formula; space group; case; functional; remark; result
hydroxylated α-Al2O3(0001), with 5.1 terminal OH and 5.1 bridging OH per nm²; -; "surface Al atom (bonded to 4 O, and to O of the adsorbate; 1.6 Å below the adsorbate-free surface's top heavy atom) beside intact adsorbed MeOH, coverage 0.73 per nm²"; PBEsol ΔSCF on r2SCAN+rVV10 geometries; "its calibration, in a metal, may not carry over; a bond of the surface opens"; Al 2p3/2 binding energy (referenced to the vacuum level of the adsorbate-free surface, calibrated to one measured line) 80.20 eV
elemental ruthenium; P6_3/mmc, #194; Ta_Ru-O_i pair, supercell of 96 sites, d_pair = 1.94 Å, no host neighbors in common, CN(O–Ru) = 3; DFT (r2SCAN); not checked against measurements; pair binding energy (positive when binding is favorable) 0.602 eV
isolated Sn(ads) at step B (triangular microfacet) of Ir(111); -; -; transition-state theory on RPBE with r2SCAN+rVV10's prefactor; the same calculation in r2SCAN+rVV10 missed its lab check on barriers; "interlayer mass-transport rate per path, hopping mechanism, downward, at 25 °C 530000 s⁻¹; interlayer mass-transport rate per path, hopping mechanism, downward, at 100 °C 1e+07 s⁻¹; interlayer mass-transport rate per path, hopping mechanism, downward, at 250 °C 3.1e+08 s⁻¹; interlayer mass-transport rate per path, hopping mechanism, downward, at 400 °C 2e+09 s⁻¹"
aqueous cleavage of the Zn-O bond of Zn(OH)(H2O)2-OGa(OH)2(H2O) (a cluster model of an oxide of In, Ga, Zn or Sn, such as IGZO or ITO) by H2O2 (keeping its O-O bond); -; 3 extra explicit H2O, [etchant] = 1 M, incoming ligand coordinates to the metal first; PBE0-D3(BJ)/SMD//B3LYP-D4; "this method missed its lab check; includes the metal's uptake of water; the metal may hold too few waters; forms with a further bridge, which can be much lower, were left out"; ΔG(separated reactants → reactant complex) at 25 °C -2.6 kJ mol⁻¹
zeta-diniobium pentoxide; -; W in an interstitial position (W_i); DFT (r2SCAN); the guest may have taken a host atom's site; "W–O nearest-neighbour bond length for charge +6 1.84 Å; W–O nearest-neighbour bond length for charge +4 1.83 Å"
amorphous In-Ga-Zn-O (In:Ga:Zn = 2:1:2); -; "O atom (bonded to 1 Ga and 3 Zn; 2.61 Å from the defect) at interstitial H (charge +1; as a hydroxyl; nearest metals Zn at 2.4 Å, In at 2.7 Å, In at 2.7 Å, In at 2.8 Å and Zn at 2.9 Å)"; DFT (r2SCAN); "not checked against measurements; a learned potential made the glass; without the cell's charged background, about 0.2 eV higher per unit of positive charge; with the core hole its sign may differ"; "O 1s binding energy shift in the initial-state approximation, relative to the O mean in the pristine film -0.27 eV; initial-state ΔBE(O 1s) vs. the same atom without the defect -0.14 eV"
amorphous In2O3 network; -; reaction In-O + H2 → In-H + H-O of one molecule with one In-O bond, one scissile bond of 2.05 Å chosen for a low-energy product, 5 O around the attacked In, 3 In around the leaving O at 100° and 141° to the scissile bond; PBE0-D3(BJ) on r2SCAN+rVV10 geometries; "not checked against measurements; a learned potential made the glass; the search is unsure in glasses with a metal"; pre-reactive complex energy relative to the separated reactants (free molecule and empty glass) 0.72 eV
Mg-Ta co-doped wurtzite GaN with 8.33% Mg and 4.17% Ta on the cation sites; -; zero stress, single Ga42Mg4Ta2N48 SQS, homogeneous polarization switching via the nonpolar h-BN-like phase; r2SCAN+rVV10; -; "VTS per cation 22.44 Å^3; lattice parameter ratio c/a of the transition-state structure 1.397; calculated band-gap energy (at the transition state) 1.85 eV"
the first transition state in the aqueous oxidation of the Ge-Si bond of Ge(OSiH3)2(SiH3)-SiH3 (a cluster model of SiGe under its native oxide) by H2O2; -; "3 further explicit waters, etchant at 1 mol/L, multistep oxidation; at this point: Si-O forms and 2 H transfers"; B3LYP-D4/C-PCM; -; "Ge(central)–Si(leaving) bond length 2.414 Å; imaginary frequency magnitude 530 1/cm"
a-SiO2 (low density) containing one interstitial Ir atom; -; total charge 0, sample mean over the set of cells; PBEsol on r2SCAN geometries; "not checked against measurements; the glass is a bond-switching model"; overall barrier to travel 10 Å from the most stable position 2.61 eV
zinc blende Al0.67Sc0.33N with Mg on 8.33% of the cation sites and Si on 8.33% of the cation sites; -; stress-free, one quasi-random Al24Sc16Si4Mg4N48 cell; HSE06 on r2SCAN+rVV10 geometries; not checked against measurements; energy difference from the wurtzite phase, E − E_wurtzite 91.4 meV per formula unit
NiSi2; Fm-3m; fluorite-type structure, in tension along [100], other stresses relaxed; DFT (r2SCAN); -; "ρv² of the slowest elastic wave at 35% elongation 13.0 GPa; ρv² of the slowest elastic wave at 37.5% elongation 1.0 GPa"
clean Pd(111); -; ordered monolayer of the amine C6H7N (R-NH2 → RNH2*, R = phenyl), coverage 3.81 molecules nm⁻², 2 per surface cell; optB88-vdW on rev-vdW-DF2 geometries; "not checked against measurements; r2SCAN+rVV10's magnetism here may be an artefact"; energy of reaction per attached molecule starting from the unfunctionalised substrate and the gas (negative if downhill) -1.32 eV
amorphous InGaO_x (In/Ga = 2/1); -; O atom (neighbours Ga at 1.86 Å (which has 4 O), Ga at 1.92 Å (4 O), Ga at 1.95 Å (5 O)), no defects, quench #1, broadening = 1 eV, energy calibrated to expt. ZnO peak; LAK with a full core hole on r2SCAN geometries; "not checked against measurements; a learned potential made the glass"; O K-edge peak absorption cross section (single peak) 1.62 Mb
bixbyite yttrium sesquioxide; -; substitutional Sb on the Y site (Sb_Y), charge -3, spin 1/2, on the Y site with 6 O at a mean 2.28 Å, about C2 symmetry, nucleus: Sb with 2 O at 2.15 to 2.16 Å, part of the defect and with the most spin; DD-PBE0 on HSE06 geometries; "this charge is never the stable one; the sign means little, as η is near 1"; electric quadrupole coupling eQV_zz/h of the antimony-121 nucleus 849 MHz
ordered Hf0.5Zr0.5O2; Pc, #7; substitutional W on the Hf site complexed with an O self-interstitial (W_Hf–O_i), polar orthorhombic phase, Hf and Zr in alternate (001) planes, charge 0, at a 3-fold site of O, C1 symmetry, local vibrational mode: the 2nd highest of 2, mostly of atoms other than the defect's O; RPBE at r2SCAN's lattice; "its lab check passed, but had no case like this; may lie within the host's longitudinal optical band"; harmonic frequency 804 1/cm